Computed values

r²SCAN with hybrid band edges predicts that the a-Ti$_{0.8}$Sc$_{0.2}$O$_{1.38}$N$_{0.35}$/GaN interface (remark: a learned potential made the glass) has a hole barrier of -0.039 eV.
r²SCAN with hybrid band edges predicts that amorphous Al0.9Sr0.1O1.45 on GaN (remark: a learned potential made the glass) has a hole barrier of 1.734 eV.